First-principles data

crystal; space group; functional; result
trigonal Ta3SeI4Br3; P3m1; r²SCAN+rVV10; "effective mass of electrons in the (001) plane 4.9 mₑ; electron effective mass m_e* along the c direction 1.1 mₑ"
triclinic cesium niobium indium arsenide Cs7NbIn3As5; P-1; r²SCAN+rVV10; "electron effective mass along an axis tilted 12 degrees from [011] 1.4 mₑ; m_e* at 26° from the (010) plane normal 2.0 mₑ; conduction-band effective mass 16° off the bc-plane normal 3.5 mₑ"
orthorhombic Ba2H2O; Ibam; r²SCAN+rVV10; "electron effective mass along b 0.45 mₑ; electron effective mass m_e* along the c direction 0.74 mₑ; m_e* along a 0.92 mₑ"
trigonal calcium silver aluminum fluoride CaAgAlF6; P-31c; r2SCAN meta-GGA; "effective mass of electrons in the (001) plane 0.63 mₑ; electron effective mass m_e* along the c direction 0.62 mₑ"